We ran r2SCAN on rhombohedral AgMoO₃ (R3̄c) and found that its magnetization M is 0.04 Bohr magnetons per atom.

We ran r2SCAN on tetragonal Rh₅AgSn₂ (I4₁/amd) and found that its magnetization M is 0.00 Bohr magnetons per atom.

We ran r2SCAN on Ni3Rh3GeAs3 (P-6m2) and found that its magnetization M is 0.00 Bohr magnetons per atom.

We ran r2SCAN on hexagonal ThPt₃Al₂ (P6/mmm) and found that its magnetization M is 0.00 Bohr magnetons per atom.

We ran r2SCAN on monoclinic CaMg₂AsP (P2₁/c) and found that its magnetization M is 0.00 Bohr magnetons per atom.

When hexagonal Ti₁₂In₅C₈ (P6̄m2) is calculated with r2SCAN, the magnetization M is 0.00 Bohr magnetons per atom.

When tetragonal Mg₃BeGa₈Te₁₆ (P4̄) is calculated with r2SCAN, the magnetization M is 0.00 Bohr magnetons per atom.

We ran r2SCAN on monoclinic Gd₈Si₄O₁₉ (P2₁) (remark: the magnetic order is undecided) and found that its magnetization M is 0.00 Bohr magnetons per atom.

We ran HSE06 on tetragonal CuBe₂GaS₄ (I4̄) and found that its magnetization M is 0.00 Bohr magnetons per atom.

When rhombohedral La₂Ni₃ (R3̄m) is calculated with r2SCAN, the magnetization M is 0.34 Bohr magnetons per atom.

We ran r2SCAN on Sr3Cu4Tc2O5S4 (C2/m) and found that its magnetization M is 0.00 Bohr magnetons per atom.

We ran r2SCAN on monoclinic CsMn₃WSi₈O₂₄ (P2) (remark: the magnetic order is undecided) and found that its magnetization M is 0.11 Bohr magnetons per atom.

We ran r2SCAN on trigonal LiNb₁₂C₉O₆ (P3̄1m) and found that its magnetization M is 0.00 Bohr magnetons per atom.

When orthorhombic In₁₅RhMo₈O₄₈ (Cmm2) is calculated with r2SCANh, the magnetization M is 0.00 Bohr magnetons per atom.

When trigonal ThHf₂N₃ (P3̄m1) is calculated with r2SCAN, the magnetization M is 0.00 Bohr magnetons per atom.

We ran r2SCAN on rhombohedral Ru₄Pt₃ (R3̄m) and found that its magnetization M is 0.00 Bohr magnetons per atom.